{"compound": "ZrCl", "space_group": "R-3m", "method": "r2SCAN+rVV10", "formation enthalpy [eV/atom]": -1.6, "observed": "formation enthalpy = -63 kcal/mol, or -1.37 eV/atom (single crystal, 298.15 K)"}
{"compound": "Ba3GeO5", "space_group": "P-43m", "method": "r²SCAN", "formation enthalpy [eV/atom]": -2.7}
{"compound": "CoCr2Se4", "space_group": "C2/m", "method": "r²SCAN", "formation enthalpy [eV/atom]": -0.7}
{"compound": "BaGa4O7", "space_group": "C2/c", "method": "r²SCAN", "formation enthalpy [eV/atom]": -2.3}
{"compound": "Sr5Ag2O8", "space_group": "I4/mmm", "method": "r²SCAN", "formation enthalpy [eV/atom]": -2.1}
{"compound": "BaMgB2O5", "space_group": "P2_1/c", "method": "r²SCAN", "formation enthalpy [eV/atom]": -2.9}
{"compound": "NaBa4Sb3O12", "space_group": "Im-3m", "method": "r²SCAN", "formation enthalpy [eV/atom]": -2.4}
{"compound": "MgZn2WN4", "space_group": "I-42m", "method": "r²SCAN", "formation enthalpy [eV/atom]": -0.6}
{"compound": "CuGaSiSe4", "space_group": "I-4", "method": "r²SCAN", "formation enthalpy [eV/atom]": -0.5}
{"compound": "iron ludwigite (Fe3O2(BO3))", "space_group": "Pbam", "method": "r2SCAN+U", "formation enthalpy [eV/atom]": -1.9}
{"compound": "Cu2ZnSiTeSe3", "space_group": "Cm", "method": "r²SCAN", "formation enthalpy [eV/atom]": -0.4}
{"compound": "alpha-FeO(OH)", "method": "r2SCAN+U", "formation enthalpy [eV/atom]": -1.5, "observed": "formation enthalpy = -133.6 kcal/mol, or -1.448 eV/atom (α, goethite)"}
{"compound": "BaGa2O3S", "space_group": "Imm2", "method": "r²SCAN", "formation enthalpy [eV/atom]": -2.2}
{"compound": "AlTi3N2 MAX phase", "method": "r²SCAN", "formation enthalpy [eV/atom]": -1.5}
{"compound": "EuCl2", "space_group": "Pnma", "method": "r2SCAN+rVV10", "formation enthalpy [eV/atom]": -2.8, "observed": "formation enthalpy = -197 kcal/mol, or -2.848 eV/atom (298 K, solution calorimetry)"}
{"compound": "Sr2Cu2Zn", "space_group": "Immm", "method": "r²SCAN", "formation enthalpy [eV/atom]": -0.1}
{"compound": "WO2", "space_group": "Fm-3m", "method": "r2SCAN+U", "formation enthalpy [eV/atom]": -2.0, "observed": "WO2 (P21/c): formation enthalpy = -580 kJ/mol (298 K)"}
{"compound": "PbTm2S4", "space_group": "Pnma", "method": "r²SCAN", "formation enthalpy [eV/atom]": -1.9}
{"compound": "La3CuSiS7", "space_group": "P6_3", "method": "r²SCAN", "formation enthalpy [eV/atom]": -1.9}
{"compound": "CuCr2O6", "space_group": "P-1", "method": "r2SCAN+U", "formation enthalpy [eV/atom]": -1.5}
{"compound": "CsMnBr3", "space_group": "P6_3/mmc", "method": "r2SCAN+U+rVV10", "formation enthalpy [eV/atom]": -1.6}
{"compound": "Zr11VO24", "space_group": "P1", "method": "r2SCAN+U", "formation enthalpy [eV/atom]": -3.7}
{"compound": "BaAgGaF6", "space_group": "P312", "method": "r²SCAN", "formation enthalpy [eV/atom]": -3.0}
{"compound": "Co2AlSi2", "space_group": "P-3m1", "method": "r²SCAN", "formation enthalpy [eV/atom]": -0.5}